Computed values

Q: What does r2SCAN+U, with HSE06's ε∞ give for tetragonal CuBe4O5 in P4_2/mmc?
A: The top of the phonon spectrum at Γ with the LO–TO correction applied is 1076 1/cm and the width of the negative-permittivity region between 770 and 1250 cm⁻¹ is 212 1/cm.

Task: estimate the r2SCAN+rVV10 result for trigonal CsFe3Te3 in P-3.
Answer: E_form -0.37 eV/atom

Task: estimate the DFT-HSE06 result for tetragonal MgAl2SiAs4 in P-42m.
Answer: computed E_g 1.05 eV

Task: estimate the phonons at Γ and the response to a field (r2SCAN) result for monoclinic Ag2SiTe3 in Cc (temperature: 600, bands: hse06, carriers: holes, doping: 19).
Answer: static permittivity entered in the AMSET transport calculation 13.1 and effective PO phonon energy ħω_PO 17 meV

Task: estimate the DFT-r2SCAN result for tetragonal AuHgCd2 (301) in I4/mmm.
Answer: surface energy σ 0.48 J/m2

Q: What does DFT-r2SCAN give for trigonal MnBe2As2 in P-3m1?
A: The net magnetization is 0.00 μ_B/atom.

Q: What does DFT-r2SCAN give for Li5RhN4 in P4/m (spin-orbit: if heavy)?
A: The logarithmic average phonon frequency ω_log is 22.5 meV, the clean-limit London penetration depth (r2SCAN, with any spin-orbit correction) is 61 nm, the coherence length ξ of the defect-free superconductor from r2SCAN, with any correction for spin-orbit interaction is 160 nm, the spread of the SC gap Δ(k) over the FS (r2SCAN, incl. any SOC correction) is 89 % and the electron–phonon coupling constant times mean square phonon energy (r2SCAN, including any spin–orbit correction) is 861 meV².

Task: estimate the DFT-r2SCAN result for LiMgCoNiGe2 in P4mm.
Answer: r2SCAN square-wire resistivity ρ (w = 8 nm, T = 300 K) 32.1 micro-ohm cm

Task: estimate the DFT-r2SCAN result for trigonal Nd3N2S in P-3m1 (remark: 4f levels left out).
Answer: computed E_g 0.00 eV

Task: estimate the r2SCAN+rVV10 result for cubic CsRbGeCl6 (211) in F-43m.
Answer: surface energy σ 0.25 J/m2

Q: What does r2SCAN+U give for orthorhombic CoRh2O4 (cobalt rhodite) in Pnma?
A: The net magnetization is 0.00 μ_B/atom.

Q: What does DFT-r2SCAN give for rhombohedral CoRuBe8AlSi in R3m?
A: The net magnetization is 0.00 μ_B/atom.

Task: estimate the AMSET without the carriers' screening of phonons (r2SCAN's bands fitted to HSE06's, with spin-orbit coupling) result for orthorhombic HgAsP in Pna2_1 (temperature: 600, bands: hse06, carriers: holes, doping: 19).
Answer: thermoelectric power from AMSET for 10¹⁹ holes/cm³ at 600 K 408 μV/K, (S²σ)_max for hole doping (AMSET, T = 600 K) 26.1 μW/(cm K²), doping-optimised p-type AMSET power factor along the most favourable axis at 600 K 35.6 μW/(cm K²) and ratio of the maximum p-type power factor along the best axis to the worst-axis power factor at the same carrier concentration (AMSET, 600 K) 1.7

Q: What does DFT-PBEsol give for the (321) surface of Ac2MgIn in Fm-3m?
A: The workfunction is 3.10 eV.

Task: estimate the DFT-r2SCAN result for orthorhombic Y3Ni4Be2B6 in Pmmm.
Answer: E_form -0.52 eV/atom

Q: What does r2SCAN+rVV10 give for tetragonal Cu2ZnBr4 in I-42m?
A: The density is 4.96 g/cm³, the signed distance to the hull of all other phases (positive above) is 25 meV/atom and the energy of cohesion is 2.88 eV/atom.

Q: What does DD-RSH-CAM with r2SCAN's spin-orbit coupling give for rhombohedral ordered Cs14Hg0.5Zn3.5P7 in R-3?
A: The computed E_g is 2.10 eV.

Q: What does DFT-r2SCAN give for the (0001) surface of CsTa(BO3)2 in R-3m?
A: The surface energy σ is 0.30 J/m2.

Q: What does r2SCAN+rVV10 give for orthorhombic Cs2Te3 in Cmc2_1?
A: The shear modulus G is 8 GPa and the modulus of elasticity is 20 GPa.

Q: What does r2SCAN+rVV10 give for orthorhombic K2TeSe2 in Cmc2_1?
A: The shear modulus G is 13 GPa and the modulus of elasticity is 32 GPa.

Experimentally, W3Si (Pm-3n) has a density of 16.2 g/cm³ (X-ray).
Q: What does DFT-r2SCAN give for A15 W3Si?
A: The density is 16.22 g/cm³, the signed distance to the hull of all other phases (positive above) is 64 meV/atom, the energy of cohesion is 7.20 eV/atom and the DOS at the Fermi level is 0.38 per eV per atom.

Q: What does r2SCAN+rVV10 give for cubic LiScAl2 (111) in Fm-3m?
A: The surface energy σ is 1.41 J/m2.

Task: estimate the a learned potential, on a structure that the potential relaxed and DFT didn't result for tetragonal HfTiTe in P4/nmm.
Answer: MLIP-relaxed volume (no DFT relaxation) 22.56 Å3/atom, MLFF formation energy E_form of the MLFF-optimised structure without DFT re-optimisation -0.568 eV/atom and ML-potential decomposition energy (negative if stable, structure relaxed by the potential and not by DFT) 33 meV/atom

Q: What does DFT-r2SCAN give for cubic Rh2Te in Fm-3m?
A: The volume per atom is 18.1 Å3/atom.